Simulation summary

Crystal; Symmetry; Case; Functional; Result
AgSc2Au; Fm-3m, No. 225; on the lattice of MgSc2Au; r2SCAN+SOC; "density of states within about 0.2 eV of the Fermi energy 0.695 states/eV per atom; average electron speed at the Fermi level 4.153 10⁵ m/s"
IrNiCuAl3; P4mm, No. 99; -; r2SCAN+rVV10; density of states within about 0.2 eV of the Fermi energy 0.207 states/eV per atom
ordered LaSn0.25Ge0.75; Cm, No. 8; -2% biaxial strain in the (010) plane; SCAN; density of states within about 0.2 eV of the Fermi energy 0.837 states/eV per atom
BaCu2As2; P4/nmm, No. 129; +2.4% shear strain between [001] and [100]; rMS-RPBEl; "density of states within about 0.2 eV of the Fermi energy 0.381 states/eV per atom; E_strained − E_unstrained 2.120 meV atom⁻¹; shear stress component 1.411 GPa"